Computed values

## titanium(IV) carbide (#194)
PBEsol results
density of states N(E) averaged over approximately E_F ± 0.2 eV: 0.133 states/eV per atom

## tungsten triselenide (#221)
TPSS results
bulk elastic modulus: 79 GPa